First-principles data

Within r²SCAN+U+rVV10 shifted to the HSE06 gap, CsTi2Cl7 [P21/m] is found to have a refractive index at 589 nm (at 30° from a) of 1.82, a refractive index at 589 nm (at 31° from c) of 1.94 and a refractive index at 589 nm (along b) of 1.96.
Na₃Pr₂HoSe₆ [C2/m, No. 12] was studied in r²SCAN+rVV10 shifted to the HSE06 gap, where its refractive index at 589 nm (perpendicular to the ab plane) equals 2.44, its refractive index at 589 nm (along b) equals 2.62 and its refractive index at 589 nm (along a) equals 2.62.
Within r²SCAN+rVV10 shifted to the HSE06 gap, IrPSeS₃ [C2/m, No. 12] is found to have a refractive index at 589 nm (perpendicular to the ab plane) of 2.61, a refractive index at 589 nm (along b) of 3.33 and a refractive index at 589 nm (along a) of 3.47.
CoV3O8 [P1] was studied in r²SCAN+U shifted to the HSE06 gap, where its refractive index at 589 nm (at 21° from a) equals 2.60, its refractive index at 589 nm (at 19° from c) equals 2.75 and its refractive index at 589 nm (at 24° from b) equals 3.10.
Within r²SCAN+rVV10 shifted to the HSE06 gap, Ba3InSb3 [Pnma] is found to have a refractive index at 589 nm (along a) of 3.97, a refractive index at 589 nm (along b) of 3.77 and a refractive index at 589 nm (along c) of 3.97.
Nd₄FeOS₆ [P6₃mc, No. 186] was studied in r²SCAN shifted to the HSE06 gap, where its refractive index at 589 nm (across c) equals 2.50 and its refractive index at 589 nm (along c) equals 2.70.
Within r²SCAN shifted to the HSE06 gap, KSr2AtO6 [R-3] is found to have a refractive index at 589 nm (across c) of 1.87 and a refractive index at 589 nm (along c) of 1.89.
AgBSe₂ [C2/c, No. 15] was studied in r²SCAN+rVV10 shifted to the HSE06 gap, where its refractive index at 589 nm (along b) equals 2.81, its refractive index at 589 nm (along c) equals 3.02 and its refractive index at 589 nm (perpendicular to the bc plane) equals 3.20.